Calculated properties

According to r2SCAN+rVV10, the etch step (*N)2(*NH)SiCl + H2O(g) → (*N)2(*NH)Si(OH) + HCl(g) (H2O replacing Cl) on β-phase Si3N4 (0001) surface functionalized with chlorine at 6.0 atoms/nm² and NH at 6.0 groups/nm² (1.50 nm² surface cell) (remark: not checked against measurements) has an energy of adsorption before reaction (negative = favourable) of -0.17 eV, a relative energy of the separated products (separated reactants = 0) of -0.24 eV, a reaction energy ΔEr (free reactants to adsorbed products, desorption excluded) of -0.55 eV and an E_des of the gaseous product of 0.31 eV.

According to RPBE//r2SCAN+rVV10, the reaction SiH4(g) → SiH3* + H* (dissociative adsorption; SiH3 goes to the As atom and H to the Si atom) at the two atoms of one dimer (bare Si and bare As) on clean silicon (001) surface with a 2×1 reconstruction (2.36 nm² surface cell) (remark: not checked against measurements) has a ΔE_ads before reaction (negative if bound) of 0.27 eV and a product energy referenced to the separated reactants of -0.71 eV.

At the RPBE//r2SCAN+rVV10 level, the ligand transfer F* + BCl3 → Cl* + BFCl2, which hands Cl to a top In atom (originally bonded to 3 O and 3 F) on fluorinated In2O3(111) surface of the bixbyite phase at a F coverage of 3.4 nm⁻² (1.78 nm² surface cell) (remark: not checked against measurements) shows an adsorption energy of the reactant in the initial state, negative when bound of -0.51 eV, a ΔEr from isolated reactants to desorbed products of -0.72 eV, an energy of the adsorbed products relative to the separated reactants, before desorption of -0.56 eV and an E_des(product) of -0.16 eV.

At the RPBE//r2SCAN+rVV10 level, the reaction WF6 → WF5* + F* (dissociative adsorption) on clean wurtzite ZnO(10-10) surface (1.34 nm² surface cell) (remark: not checked against measurements) shows a ΔE_ads before reaction (negative if bound) of -0.45 eV and a product energy referenced to the separated reactants of -0.72 eV.

According to RPBE//r2SCAN+rVV10, the reaction Zn(C2H5)2(g) → ZnC2H5* + C2H5* (dissociative adsorption; ZnC2H5 goes to the P atom and C2H5 to the In atom) at the two atoms of one dimer (bare In and bare P) on pristine mixed-dimer-terminated InP(001)-2×4 (2.77 nm² surface cell) (remark: not checked against measurements) has a ΔE_ads before reaction (negative if bound) of 0.23 eV and a product energy referenced to the separated reactants of -0.61 eV.

According to r2SCAN+rVV10, the etch step (*O)3SiF + CH3F(g) → (*O)2SiF2 + *OCH3 (CH3F breaking the Si-O back bond) on α-cristobalite SiO2(101) at a single-silanol coverage of 4.9 groups/nm² (1.63 nm² surface cell) (remark: not checked against measurements) has an energy of adsorption before reaction (negative = favourable) of -0.46 eV and a relative energy of the product (separated reactants = 0) of 0.13 eV.

At the HSE06-D3(BJ)//r2SCAN+rVV10 level, the reaction SiF4(g) → SiF3* + F* (dissociative adsorption) at two bonded surface atoms (bare Si and bare Si) on Si(110) slab with the remaining surface sites capped by H atoms (1.25 nm² supercell) (remark: not checked against measurements) shows a pre-reaction adsorption energy (negative = energetically favorable) of -0.29 eV and a final-state energy referenced to the separated reactants of -1.94 eV.

According to HSE06-D3(BJ)//r2SCAN+rVV10, the etch step (*Ge)(*GeH)2GeH + H2(g) → (*Ge)(*GeH)GeH2 + *GeH2 (H2 breaking the Ge-Ge chain bond) on Ge(110), with one H on each top Ge atom (1.36 nm² cell) (remark: not checked against measurements) has an energy of adsorption before reaction (negative = favourable) of -0.05 eV and a relative energy of the product (separated reactants = 0) of 0.89 eV.

At the HSE06-D3(BJ)//r2SCAN+rVV10 with a ωB97M-V cluster correction level, the reaction SiH2Cl2(g) → SiH2Cl* + Cl* (dissociative adsorption) at the two atoms of one dimer (bare Si and bare Si) on H-passivated Si0.25Ge0.75(001)-2×1, except at the reaction site (2.51 nm² surface cell) (remark: not checked against measurements; one random arrangement of the alloy) shows a ΔE_ads before reaction (negative if bound) of -0.58 eV and a product energy referenced to the separated reactants of -2.46 eV.

At the r2SCAN+rVV10 level, the ligand transfer O* + MoF6 → O-MoF5* + F*, which hands F to a top Hf atom (originally bonded to 6 O) on bare monoclinic HfO2(-111) (1.31 nm² cell) (remark: not checked against measurements) shows an adsorption energy of the reactant in the initial state, negative when bound of -2.83 eV, an energy of reaction, separated reactants to product of -3.05 eV and an E_rxn at the lowest-energy site found, separated reactants → product of -3.80 eV.

According to HSE06-D3(BJ)//r2SCAN+rVV10, the reaction SiH3CH3(g) → SiH2CH3* + H* (dissociative adsorption) at the two atoms of one dimer (bare Si and bare Si) on clean, fully strained Si0.5Ge0.5(001)-2×1, lattice-matched in plane to Si (strain −2.0%) (2.36 nm² surface cell) (remark: not checked against measurements; one random arrangement of the alloy) has a ΔE_ads before reaction (negative if bound) of -0.62 eV and a product energy referenced to the separated reactants of -2.37 eV.

At the HSE06-D3(BJ)//r2SCAN+rVV10 level, the ligand transfer F* + SiCl4 → Cl* + SiFCl3, which hands Cl to a top Al atom (originally bonded to 2 O and 2 F) on a-Al2O3 with an areal fluorine density of 7.2×10¹⁴ cm⁻² (1.11 nm² surface cell) (remark: not checked against measurements; one patch of a glass that a learned potential made; the surface is metastable, as it has a lower form) shows an adsorption energy of the reactant in the initial state, negative when bound of -0.66 eV, a ΔEr from isolated reactants to desorbed products of -0.31 eV, an energy of the adsorbed products relative to the separated reactants, before desorption of -0.74 eV and an E_des(product) of 0.43 eV.

According to ωB97M-V//r2SCAN+rVV10, the reaction MoO2Cl2 → MoO2Cl* + Cl* (dissociative adsorption) on bare (-111) surface of monoclinic ZrO2 (1.33 nm² surface cell) (remark: not checked against measurements) has a ΔE_ads before reaction (negative if bound) of -3.05 eV, a product energy referenced to the separated reactants of -2.98 eV and an energy of reaction from isolated reactants to product, at the best site identified of -3.21 eV.

According to r2SCAN+rVV10, the reaction NH3(g) + CH3* → NH2* + CH4(g) (exchange with a surface group; the molecule's H atom bonds to the surface group's C atom, and the rest of the molecule stays on the surface) at a surface Ga atom on otherwise clean (10-10) surface of GaN subjected to −3.0% strain in the surface plane (H on an adjacent N, 1.24 nm² surface cell) (remark: not checked against measurements) has a ΔE_ads before reaction (negative if bound) of -1.77 eV, a reaction energy after desorption of the gaseous product, relative to the separated reactants of -0.79 eV, an E(adsorbed products) − E(separated reactants), before desorption of -1.06 eV and an energy required to desorb the gaseous product of 0.27 eV.

At the HSE06-D3(BJ)//r2SCAN+rVV10 level, the reaction Si2H6(g) → SiH3* + SiH3* (dissociative adsorption) at the two atoms of one dimer (bare As and bare As) on GaAs (001) (clean, c(4x4) beta reconstruction) (middle dimer in its block, cell area 1.28 nm²) (remark: not checked against measurements) shows a ΔE_ads before reaction (negative if bound) of -0.57 eV.

At the RPBE//r2SCAN+rVV10 level, the ligand transfer Cl* + Hhfac → hfac* + HCl, which hands hfac to a top Mg atom (originally bonded to 5 Cl) on MgCl2 (10-14) (1.56 nm² surface cell) (remark: not checked against measurements) shows an adsorption energy of the reactant in the initial state, negative when bound of 0.18 eV, a ΔEr from isolated reactants to desorbed products of 0.57 eV, an energy of the adsorbed products relative to the separated reactants, before desorption of 0.67 eV and an E_des(product) of -0.10 eV.

At the HSE06-D3(BJ)//r2SCAN+rVV10 level, the reaction SiCl2(g) + H* → SiHCl2* (insertion in a surface bond) at a surface Si atom on H-passivated 4H-SiC(11-20) (1.07 nm² surface cell) (remark: not checked against measurements) shows a ΔE_ads before reaction (negative if bound) of -0.76 eV and a product energy referenced to the separated reactants of -1.83 eV.

At the r2SCAN+rVV10 level, the etch step CH3Cl(g) → CH3 (on 3 Nb) + Cl (on 3 Nb) (CH3Cl breaking its C-Cl bond) on pristine Nb(110) surface (1.23 nm² surface cell) (remark: not checked against measurements) shows an adsorption energy of the reactant in the initial state, negative when bound of -0.86 eV and an energy of reaction, separated reactants to product of -4.19 eV.

According to r2SCAN+rVV10, the etch step SF4(g) → F (on 1 Ti) + SF3 (on 1 O) (SF4 breaking its S-F bond) on bare rutile TiO2(110) (1.15 nm² cell) (remark: not checked against measurements; sensitive to the slab's thickness) has an adsorption energy of the reactant in the initial state, negative when bound of -0.90 eV and an energy of reaction, separated reactants to product of -1.56 eV.

According to ωB97M-V//r2SCAN+rVV10, the ligand transfer F* + HCl → Cl* + HF, which hands Cl to a top Mg atom (originally bonded to 5 F) on MgF2(110) (1.58 nm² cell) (remark: not checked against measurements) has an adsorption energy of the reactant in the initial state, negative when bound of -0.77 eV.

At the rev-vdW-DF2//r2SCAN+rVV10 level, the etch step *Mo + *OH + HCl(g) → *Mo-Cl + H2O(g) (HCl turning OH into H2O; once the site has reacted with 1 HCl) on Mo(110), with half a layer of O in threefold hollows (2×1) (1.12 nm² cell) (remark: not checked against measurements) shows an adsorption energy of the reactant in the initial state, negative when bound of -0.44 eV, a ΔEr from isolated reactants to desorbed products of -0.30 eV, an energy of the separated products relative to the separated reactants, at the most favourable site found of -0.54 eV and an energy of the adsorbed products relative to the separated reactants, before desorption of -1.00 eV.